Task: estimate the HISS result for Pd3Ni4 in Imm2 (ferromagnetic configuration).
Answer: net magnetic moment μ 0.70 Bohr magnetons per atom

Q: What does PBEsol give for FeCu2 in P2_1/m (sheared by +4.5% between the [100] and [010] axes) (remark: not the ground state)?
A: The net magnetic moment μ is 0.00 Bohr magnetons per atom.